Computed values

formula  system  method  remark  result
CH3CH(CH2)NC(CH3)NC(CH2)CH2 on Cu(111)  -  rev-vdW-DF2  this method missed its lab check  formation energy taking CH4(g), NH3(g) and H2(g) as reference states 8.39 eV
V_O in a-In-Ga-O (In:Ga = 1:2)  simulation cell of 180 atoms, sample ID 1, Fermi level at the conduction band bottom, energies vs. ½O2  HISS  a learned potential made the glass; not checked against measurements; a lower path may be missing  formation energy of the most stable site plus percolation barrier for migration, charge +2 4.50 eV
O at the [1-100](11-23) STGB in hcp Ru (tilt axis [1-100], boundary plane (11-23))  1 solute atom per 0.83 nm²  r²SCAN  not checked against measurements; the host has moments that may be an artifact  solute segregation energy at the fracture surface, lowest-energy site of both surfaces, relative to an interstitial site in bulk Ru (negative means attraction to the surface) -4.28 eV
CH3NCH2* -> CH3NCH* + H* on δ-Ni2Si(100) with Ni termination, in the b < a < c setting  -  harmonic transition-state theory on RPBE//rev-vdW-DF2  -  log10 of the forward rate coefficient in s⁻¹ at 200 °C 7.8; log10 of the forward rate coefficient in s⁻¹ at 300 °C 8.5; log10 of the forward rate coefficient in s⁻¹ at 400 °C 9.1; log10 of the reverse rate constant in s⁻¹ at 300 °C, per site at unit coverages 9.0; log10 of the fraction of gas-phase collisions with the surface that lead to reaction at 300 °C -1.5